r2SCAN predicts that MnPt7 (Fm-3m) has a mean on site force constant (Mn) of 109 N/m and a mean on site force constant (Pt) of 178 N/m.
r2SCAN gives InPO4·2H2O (P21/c) a mean on site force constant (In) of 289 N/m, a mean on site force constant (H) of 247 N/m, a mean on site force constant (P) of 996 N/m and a mean on site force constant (O) of 411 N/m.
r2SCAN+rVV10 predicts that Ag2CdSiTe2Se2 (Fmm2) has a mean on site force constant (Ag) of 54 N/m, a mean on site force constant (Cd) of 69 N/m, a mean on site force constant (Si) of 196 N/m, a mean on site force constant (Te) of 123 N/m and a mean on site force constant (Se) of 123 N/m.
r2SCAN+U gives MnZr(AsO4)2 (I-4m2) a mean on site force constant (Mn) of 126 N/m, a mean on site force constant (Zr) of 324 N/m, a mean on site force constant (As) of 784 N/m and a mean on site force constant (O) of 270 N/m.
r2SCAN+rVV10 predicts that Na2MnGe2Se6 (I4/mcm) has a mean on site force constant (Na) of 21 N/m, a mean on site force constant (Mn) of 98 N/m, a mean on site force constant (Ge) of 218 N/m and a mean on site force constant (Se) of 112 N/m.
r2SCAN+rVV10 predicts that SrCa2P2 (P-3m1) has a mean on site force constant (Sr) of 59 N/m, a mean on site force constant (Ca) of 91 N/m and a mean on site force constant (P) of 92 N/m.
r2SCAN+U gives trirutile Cr2MoO6 a mean on site force constant (Cr) of 333 N/m, a mean on site force constant (Mo) of 487 N/m and a mean on site force constant (O) of 237 N/m.
r2SCAN+rVV10 gives Pt2Se3S (P-3m1) a mean on site force constant (Pt) of 301 N/m, a mean on site force constant (Se) of 160 N/m and a mean on site force constant (S) of 172 N/m.
r2SCAN+rVV10 predicts that Tl3NbSe4 (I-43m) has a mean on site force constant (Tl) of 24 N/m, a mean on site force constant (Nb) of 345 N/m and a mean on site force constant (Se) of 97 N/m.
r2SCAN predicts that Li2CoSnS4 (Pc) has a mean on site force constant (Li) of 45 N/m, a mean on site force constant (Co) of 142 N/m, a mean on site force constant (Sn) of 231 N/m and a mean on site force constant (S) of 127 N/m.
r2SCAN gives Ni4GeSi3 (P21/m) a mean on site force constant (Ni) of 166 N/m, a mean on site force constant (Ge) of 174 N/m and a mean on site force constant (Si) of 165 N/m.
r2SCAN+U predicts that Rb3UF7 (Cm) has a mean on site force constant (Rb) of 43 N/m, a mean on site force constant (U) of 409 N/m and a mean on site force constant (F) of 75 N/m.
r2SCAN predicts that double perovskite strontium magnesium molybdate (I4/m) has a mean on site force constant (Sr) of 98 N/m, a mean on site force constant (Mg) of 183 N/m, a mean on site force constant (Mo) of 584 N/m and a mean on site force constant (O) of 199 N/m.
r2SCAN+rVV10 predicts that Ba4ZrSe6 (R-3c) has a mean on site force constant (Ba) of 67 N/m, a mean on site force constant (Zr) of 137 N/m and a mean on site force constant (Se) of 79 N/m.
r2SCAN gives WTeO6 (R-3) a mean on site force constant (W) of 628 N/m, a mean on site force constant (Te) of 696 N/m and a mean on site force constant (O) of 259 N/m.
r2SCAN predicts that spinel magnesium indium sulfide has a mean on site force constant (Mg) of 95 N/m, a mean on site force constant (In) of 126 N/m and a mean on site force constant (S) of 120 N/m.